First-principles data

| Crystal | Symmetry | Functional | Remark | Net magnetic moment [μB/atom] | experimental value |
|---|---|---|---|---|---|
| cesium thallium indium antimonide (Cs2TlInSb2) | P-1, triclinic | r2SCAN+rVV10 | - | 0.0 | - |
| SrAs | P-62m | r2SCAN meta-GGA | - | 0.0 | - |
| Y3GeSe2 | Immm, orthorhombic | r2SCAN+rVV10 | - | 0.0 | - |
| 211 MAX phase Zr2AlC | - | r2SCAN meta-GGA | - | 0.0 | - |
| Sb4O4BrF3 | P-1, triclinic | r2SCAN+rVV10 | - | 0.0 | - |
| Na2GeS3 | P21/c, monoclinic | r2SCAN meta-GGA | - | 0.0 | - |
| Ag4NiCo2MnO8 | P2/m, monoclinic | r2SCAN+U | the magnetic order is undecided | 0.1 | - |
| Mg8CuAg2In3 intermetallic | P4/mmm, tetragonal | r2SCAN meta-GGA | - | 0.0 | - |
| Mg3B5C | P-62m, hexagonal | r2SCAN meta-GGA | - | 0.0 | - |
| rock-salt ZrN | Fm-3m | DFT (PBEsol) | - | 0.0 | - |
| cesium potassium palladium carbide (Cs2K4Pd3C6) | C2221, orthorhombic | r2SCAN meta-GGA | - | 0.0 | - |
| lithium strontium germanide (LiSr2Ge3) | Fddd, orthorhombic | r2SCAN+rVV10 | - | 0.0 | - |
| Mn3Ge | Cmcm | r2SCAN meta-GGA | the magnetic order is undecided | 0.0 | Mn3Ge (D0_22, I4/mmm): saturation moment per atom = 0.23 μB (298 K, composition Mn3.4Ge) |
| ZrW2O8 | P-3m1 | r2SCAN meta-GGA | - | 0.0 | - |
| palladium bismuth telluride (Pd3BiTe) | R3, rhombohedral | r2SCAN meta-GGA | - | 0.0 | - |
| Sn5PoTe4 | I4/m, tetragonal | r2SCAN+rVV10 | - | 0.0 | - |
| hafnium tantalum telluride (HfTaTe) | P4/nmm, tetragonal | r2SCAN+rVV10 | - | 0.0 | - |
| bismuth gallium oxide (BiGaO3) | Pc, monoclinic | r2SCAN meta-GGA | - | 0.0 | - |
| Na3Ca3Mg3Sb2PTe3 | P31m, trigonal | r2SCAN meta-GGA | - | 0.0 | - |
| CaHgTi2O6 | Pmc21 | r2SCAN meta-GGA | - | 0.0 | - |
| lutetium scandium aluminum oxide (LuScAl2O6) | Pmc21, orthorhombic | r2SCANh | - | 0.0 | - |
| Cu3Au3Nb2Se8 | P222 | r2SCAN meta-GGA | - | 0.0 | - |
| NaZnSb | Pbca | r2SCAN meta-GGA | - | 0.0 | - |
| KNiIr2S6 | P-31m | r2SCAN meta-GGA | the magnetic order is undecided | 0.1 | - |
| Sc4Te4Se | C2/m, monoclinic | r2SCAN+rVV10 | - | 0.0 | - |
| AcCd2Zn2 | I4/mmm | r2SCAN meta-GGA | - | 0.0 | - |
| yttrium tin sulfide (Y2SnS5) | Imm2, orthorhombic | r2SCAN meta-GGA | - | 0.0 | - |
| TiGeO4 | Pmmm, orthorhombic | r2SCAN meta-GGA | - | 0.0 | - |
| MgIr8Al7 intermetallic | P4/mmm, tetragonal | r2SCAN meta-GGA | - | 0.0 | - |
| BaHgGeS4 | Ama2, orthorhombic | r2SCAN+rVV10 | - | 0.0 | - |
| barium titanium niobium oxide (Ba2TiNb4O9) | P4/mmm, tetragonal | r2SCAN meta-GGA | - | 0.0 | - |
| copper zinc germanide (Cu6ZnGe2) | P-62m, hexagonal | r2SCAN meta-GGA | - | 0.0 | - |